Simulation summary

HSE06+D3(BJ) run on VPtS2Se2 (C2/m), free-standing 2D crystal, 1-layer finished: largest spin moment on one atom = 1.329 μB
PET-OMat-S+D3(BJ) (machine-learned potential) run on ordered AlP0.25As0.75 (I-42m), neutral point defect Al_As (site 2 of 2), 64-atom host supercell, chemical potentials taken from the elemental phases finished: defect formation energy = 3.74 eV
rev-vdW-DF2 run on InGa5TeSe2S3 (Cm) finished: energy of formation = -0.56 eV/atom
mBJ run on Rh4Bi3PS4 (R3) finished: hole mass (harmonic mean over directions) = 0.421 m_e, median energy of the optical transitions = 2.495 eV
hybrid DFT (HSE06) run on PuS (Fm-3m) finished: largest spin moment on one atom = 4.969 μB
DFT (r2SCAN) run on ordered Ge0.6875Si0.3125 (Cm), point defect Sb_Ge (site 8 of 11), 1 out of 33 finished: theoretical gap between filled and empty levels = 0.000 eV
PET-MAD-S 1.6 (machine-learned potential) run on PbCdSn2SeS3 (Cm) finished: energy of formation = -0.56 eV/atom
HISS+SOC run on ZrPtSSe3, point defect Sn_Zr in a sheet, 1 out of 6 finished: theoretical widest gap near the Fermi level = 1.617 eV, theoretical gap between filled and empty levels = 1.617 eV
SevenNet-0 (machine-learned potential) run on A-type Y2O3 (P-3m1), Rh substituting for Y, 1 in 12 finished: substitution energy = 7.99 eV
r2SCAN+rVV10 run on CdSn3O4 (P2_1/m), neutral point defect V_O (site 4 of 4), simulation box of 32 atoms finished: mean outward shift of the defect site's first shell of neighbours = 0.009 Å, largest shift of a host atom = 0.133 Å
DFT (PBEsol) run on BaPt3Cu2 (P6/mmm), neutral Cu vacancy, 36-atom cell finished: density of states within about 0.4 eV of the Fermi level = 0.556 states/eV per atom
hybrid DFT (HSE06) run on SrMgLaIn (P4mm), (110) surface, 11.1 Å film finished: theoretical band gap = 0.00 eV
SevenNet-0 (machine-learned potential) run on Sr2Ni2SnGe3 (Cm) finished: elastic Debye temperature = 208.9 K
DFT (LDA) run on Hf3S3Se2Te (P3m1), neutral point defect Se_Te, simulation box of 36 atoms finished: density of states within about 0.4 eV of the Fermi level = 0.166 states/eV per atom
HSE06+D3 run on AsSBr (P2_1/m), free-standing 2D crystal, 1-layer finished: mean distance to the nearest neighbour = 2.434 Å, height between the outermost atoms = 3.689 Å, lattice constant a = 3.711 Å, lattice constant b = 6.507 Å
MACE-MPA-0+D3(BJ) (machine-learned potential) run on (001)-oriented YAl3O6 surface (C2/c), 10.2 Å slab finished: surface energy = 1.65 J/m2
DFT (r2SCAN) run on ordered Mo0.5W1.5CrPdN (Fmmm) finished: volume = 12.9 Å³/atom
WC run on Pd2AgS3 (P-3m1), neutral point defect V_Pd (6-fold site), 36-atom host supercell, chemical potentials taken from the elemental phases (remark: doubtful: it includes the strain energy of another functional's geometry) finished: defect formation energy = 2.61 eV
SevenNet-l3i5+D3(BJ) (machine-learned potential) run on La2Si2O7 (C2/m), (110) surface, 17.0 Å film finished: surface energy = 0.96 J/m2
DFT (r2SCAN) run on Ba3WO6 (C2/m), point defect H_O (3-fold site), 1 out of 24 finished: lattice constant a = 10.54 Å, lattice constant b = 6.129 Å, lattice constant c = 6.313 Å, mean distance from the doped site to its nearest neighbour = 1.987 Å, change in volume per atom = 0.147 %
r2SCAN+D3(BJ) run on BaAg2Zn2 (I4/mmm), point defect Ga_Zn, 1 out of 10 finished: substitution energy = -0.30 eV
r2SCAN+SOC run on Hf2TiNbSi8 (C222), point defect Ta_Hf, 1 out of 8 finished: density of states within about 0.4 eV of the Fermi level = 0.246 states/eV per atom
DFT (r2SCAN) run on TiV2N (P4/nmm), neutral vanadium antisite on the Ti site, 32-atom host supercell, chemical potentials taken from the elemental phases finished: defect formation energy = 1.19 eV
DFT (PBEsol) run on (100)-oriented CaY2As2 surface (P4/mbm), 3.9 Å slab finished: density of states within about 0.2 eV of the Fermi level = 1.624 states/eV per atom
r2SCAN+SOC run on La2Rh3Zn (R-3m) finished: density of states within about 0.4 eV of the Fermi level = 0.446 states/eV per atom
DFT (PBEsol) run on (10-10)-oriented V2WB6 surface (P6/mmm), 13.6 Å slab finished: surface energy = 2.88 J/m2
r2SCAN+D3(BJ) run on MgSnPAs (I2_12_12_1) finished: theoretical widest gap near the Fermi level = 1.446 eV, theoretical gap between filled and empty levels = 1.446 eV
hybrid DFT (HSE06) run on Cr3Si-type Nb3Pt, point defect Ru_Nb, 1 out of 24 finished: substitution energy = -0.12 eV
MACE-MPA-0 (machine-learned potential) run on La2Mn3RhP4 (P-4m2), neutral point defect Rh_Mn (site 3 of 3), 30-atom host supercell, chemical potentials taken from the elemental phases finished: defect formation energy = -0.30 eV
hybrid DFT (HSE06) run on KH4F5 (I41/a), Rb substituting for K, 1 in 4 finished: theoretical widest gap near the Fermi level = 9.756 eV, theoretical gap between filled and empty levels = 9.756 eV
hybrid DFT (HSE06) run on (110)-oriented La3Au2As4 surface (C2/m), 7.9 Å slab finished: density of states within about 0.2 eV of the Fermi level = 0.293 states/eV per atom
DFT (PBEsol) run on (001)-oriented Y2Pt surface (Pnma), 8.7 Å slab finished: work function = 2.88 eV